isolated Mg adatom at the A-type step (square microfacet) of Rh(111)
functional: transition-state theory on r2SCAN+rVV10 with PBEsol's prefactor
remark: this method missed its lab check on barriers; the slab's magnetism may be an artefact; only a scale, as the barrier is under 3 kT
rate per path of hopping on the terrace (100 °C): 1.9e+11 s⁻¹
rate per path of hopping on the terrace (250 °C): 4.1e+11 s⁻¹
rate per path of hopping on the terrace (400 °C): 6.1e+11 s⁻¹

isolated Cr adatom at the A-type step (square microfacet) of Au(111)
functional: transition-state theory on RPBE with r2SCAN+rVV10's prefactor
remark: the same calculation in r2SCAN+rVV10 missed its lab check on barriers; only a scale, as the barrier is under 3 kT
rate per path of hopping on the terrace (100 °C): 6.1e+10 s⁻¹
rate per path of hopping on the terrace (250 °C): 1.4e+11 s⁻¹
rate per path of hopping on the terrace (400 °C): 2.3e+11 s⁻¹

a single Mg adatom at a close-packed step of Nb(110)
functional: transition-state theory on RPBE with PBEsol's prefactor
remark: the same calculation in r2SCAN+rVV10 missed its lab check on barriers; the slab's magnetism may be an artefact; only a scale, as the barrier is under 3 kT
rate per path of hopping on the terrace (100 °C): 1.5e+11 s⁻¹
rate per path of hopping on the terrace (250 °C): 3e+11 s⁻¹
rate per path of hopping on the terrace (400 °C): 4.4e+11 s⁻¹

a single Mg adatom at a close-packed step of Pt(100)
functional: transition-state theory on RPBE with r2SCAN+rVV10's prefactor
remark: the same calculation in r2SCAN+rVV10 missed its lab check on barriers
rate per path of hopping on the terrace (25 °C): 4.1 s⁻¹
rate per path of hopping on the terrace (100 °C): 1100 s⁻¹
rate per path of hopping on the terrace (250 °C): 670000 s⁻¹
rate per path of hopping on the terrace (400 °C): 2.3e+07 s⁻¹

a single Sn adatom at an A step (with a square microfacet) of Os(0001)
functional: transition-state theory on RPBE with r2SCAN+rVV10's prefactor
remark: the same calculation in r2SCAN+rVV10 missed its lab check on barriers; only a scale, as the barrier is under 3 kT
rate per path of hopping on the terrace (100 °C): 7.4e+10 s⁻¹
rate per path of hopping on the terrace (250 °C): 1.7e+11 s⁻¹
rate per path of hopping on the terrace (400 °C): 2.7e+11 s⁻¹